Calculated properties

Formula & Case & Functional & Remark & Hafnium 4f7/2 ionisation energy referred to the adsorbate-free surface's vacuum level after calibration against a single measured line [eV] \\
\hline
bare m-HfO2(-111) surface & surface Hf atom (bonded to 6 O, and to N of the adsorbate; 1.4 Å below the adsorbate-free surface's top heavy atom; one of 2 alike) beside intact adsorbed N2H4, surface coverage 0.76 nm⁻² & HSE06 ΔSCF on r2SCAN+rVV10 geometries & its lab check passed, but had no case like this; its calibration, in a metal, may not carry over; less sure for a transition metal in a compound & 21.64 \\